Q: What does r²SCAN give for Hf4GaGe (space group I422)?
A: The shear modulus G is 91.3 GPa, the Young's modulus is 223 GPa, the Poisson's coefficient ν is 0.22, the ρ is 12.2 g/cm^3, the inverse volume compressibility is 134 GPa and the universal anisotropy index A^U is 0.12.

Q: What does r²SCAN give for MgTa5Ir6 (space group Immm)?
A: The shear modulus G is 129 GPa, the Young's modulus is 335 GPa, the Poisson's coefficient ν is 0.30, the ρ is 18.4 g/cm^3, the inverse volume compressibility is 272 GPa and the universal anisotropy index A^U is 0.28.

Task: estimate the r²SCAN result for YFePt6 (space group P4/mmm).
Answer: shear modulus G 79.3 GPa, Young's modulus 211 GPa, Poisson's coefficient ν 0.33, ρ 17.1 g/cm^3, inverse volume compressibility 211 GPa and universal anisotropy index A^U 0.49

Q: What does r²SCAN give for SrIn6Sn2 (space group P-3m1)?
A: The shear modulus G is 11.0 GPa, the Young's modulus is 30.2 GPa, the Poisson's coefficient ν is 0.37, the ρ is 6.76 g/cm^3, the inverse volume compressibility is 38.8 GPa and the universal anisotropy index A^U is 1.3.

Q: What does r²SCAN give for PbPdF4 (space group I4/mcm)?
A: The shear modulus G is 18.0 GPa, the Young's modulus is 50.0 GPa, the Poisson's coefficient ν is 0.39, the ρ is 6.90 g/cm^3, the inverse volume compressibility is 74.9 GPa and the universal anisotropy index A^U is 0.65.
When PbPdF4 (I4/mcm) is measured, the density is 6.92 g/cm³ (KBrF4 type, X-ray).

Q: What does r²SCAN give for InCrZrS3 (space group Cmcm)?
A: The shear modulus G is 26.7 GPa, the Young's modulus is 66.3 GPa, the Poisson's coefficient ν is 0.24, the ρ is 4.64 g/cm^3, the inverse volume compressibility is 38.5 GPa and the universal anisotropy index A^U is 1.8.

Q: What does r²SCAN give for CuCdF4 (space group I4/mcm)?
A: The shear modulus G is 36.7 GPa, the Young's modulus is 98.5 GPa, the Poisson's coefficient ν is 0.34, the ρ is 5.73 g/cm^3, the inverse volume compressibility is 103 GPa and the universal anisotropy index A^U is 0.19.

Q: What does r²SCAN give for Hf3CoRu2 (space group P4/mmm)?
A: The shear modulus G is 95.8 GPa, the Young's modulus is 245 GPa, the Poisson's coefficient ν is 0.28, the ρ is 13.3 g/cm^3, the inverse volume compressibility is 186 GPa and the universal anisotropy index A^U is 0.14.